DFT results

crystal	space group	method	remark	result
Br6Rb3V	P21/c	r²SCAN+U+rVV10	-	mean Rb Bader volume 29.0 Å^3; mean V Bader volume 10.3 Å^3; mean Br Bader volume 41.3 Å^3
AgAl2Pd	P4/mmm	r2SCAN	-	real part of the dielectric function at 633 nm -0.57; imaginary part of the dielectric constant at a wavelength of 633 nm 20
Zr6Co23	Fm-3m	r2SCAN	-	bare conduction-electron plasma energy E_p 2.14 eV; position of the lowest plasmon resonance 9.52 eV; LSPR quality factor −ε′/ε″ (λ = 633 nm) 0.09; solar absorptance α_s (opaque) 36 %; T_vis of a 10 nm film 16 %; avg. Im ε_inter for λ from 800 to 2500 nm 60
LiS8Sc5	F-43m	r2SCAN	-	formation energy per atom -2.10 eV per atom
Cr2O13V4	P21/c	HSE06	-	maximum magnitude of the atomic-sphere moment μ(Cr) 2.39 μB
C4H12O10Sr	P-1	r²SCAN+rVV10	-	electron mass in a direction 28° away from the perpendicular to the b–c plane 4.1 m₀; electron effective mass along a direction 14° from [11−1] 4.8 m₀; electron effective mass m* along a direction tilted 18° from the reciprocal axis b* 14 m₀
BaBiO6SrY	P222	HSE06	-	calculated band gap 3.72 eV
Al3CuRh4	Pmmm	r2SCAN	-	n(Rh 4d) per atom summed over filled states 8.5; mean energy of the filled rhodium 4d states measured from the Fermi level -2.83 eV; n(Cu 3d) per atom summed over filled states 9.7; mean energy of the filled copper 3d states measured from the Fermi level -2.45 eV; n(Al 3p) per atom summed over filled states 2.0; mean energy of the filled aluminum 3p states measured from the Fermi level -4.23 eV
MgRuBi	I4/mmm	r2SCAN	-	n(Ru 4d) per atom summed over filled states 7.8; mean energy of the filled ruthenium 4d states measured from the Fermi level -1.74 eV; n(Bi 6s) per atom summed over filled states 1.8; mean energy of the filled bismuth 6s states measured from the Fermi level -11.18 eV; n(Bi 6p) per atom summed over filled states 3.7; mean energy of the filled bismuth 6p states measured from the Fermi level -3.02 eV
RuZn2Zr	Pmmn	r2SCAN	elastically unstable	mass per unit volume 8.62 g/cm3
CuCoGaF6	P-31c	r²SCAN+U	-	effective mass of conduction electrons within the a–b plane 0.52 m₀; effective mass of electrons along the crystallographic c axis 0.59 m₀
Hf2MgRh3	P4/mmm	r2SCAN	-	calculated band gap 0.00 eV